Computed values

At the r²SCAN level, HoPdGe [Imm2, No. 44] shows a Ge 4p orbital occupancy per atom of 3.1 and a centre of gravity of the occupied Ge 4p states with respect to the Fermi energy of -2.93 eV.
At the r²SCAN level, recoil-free γ-ray resonance absorption by antimony-121 in PdBiSb [P213, No. 198] shows a Sb isomer shift relative to InSb of -1.13 mm/s, an antimony nuclear quadrupole coupling e²Qq of -1.16 mm/s, an antimony electric field gradient (V_zz) of 2.64 ×10²¹ V/m² and a Sb quadrupolar asymmetry parameter η_Q of 0.00.